Calculated properties

Task: estimate the rVV10 result for CoGa4 (Im-3m, no. 229).
Answer: computed band gap 0.00 eV

Task: estimate the PET-OMAD-S (machine-learned potential) result for Ge11Sn3 (Cm, no. 8).
Answer: lowest optical phonon at the zone centre (negative if imaginary) 44.53 cm⁻¹

Q: What does PBE give for MoGeSi (I4mm, no. 107)?
A: The density of states within about 0.2 eV of the Fermi level is 0.136 states/eV per atom.

Q: What does PBEsol give for GaAl3O6 (R-3, no. 148) (+1.5% uniaxial strain along [0001])?
A: The energy relative to the unstrained cell is 1.795 meV/atom and the uniaxial stress, positive in tension is 4.296 GPa.

Task: estimate the r2SCAN result for Al5P2As3 (R3m, no. 160) (+1% biaxial strain in the (0001) plane).
Answer: electron effective mass 0.33 electron masses

Task: estimate the LDA result for NaAg2PS4 (I-4, no. 82).
Answer: volume 21.1 Å³ per atom

Q: What does LDA give for PrFe2GaP (I4mm, no. 107) (remark: doubtful)?
A: The density of states within about 0.2 eV of the Fermi level is 0.694 states/eV per atom.

Experimentally, unstrained Sb (A7, R-3m) has a = 4.307, c = 11.273 Å (299 K). Experimentally, unstrained Sb (trigonal, R-3m) has a density of 6.62 g/cm³ (293 K).
Task: estimate the PBEsol result for rhombohedral Sb (R-3m, no. 166) (+0.5% biaxial strain in the (0001) plane).
Answer: lattice constant a 4.348 Å, lattice constant c 11.00 Å, density 6.737 g/cm³, mean distance to the nearest neighbour 2.937 Å, shortest distance from Sb to its first shell of neighbours 2.937 Å and longest distance from Sb to its first shell of neighbours 3.300 Å